{"formula": "Ge2NbRu3 (101) surface", "sg": "P4/mmm, tetragonal", "case": "thickness t = 8.6 Å", "xc": "HSE", "density of states within about 0.2 eV of the Fermi level [states/eV per atom]": 0.368}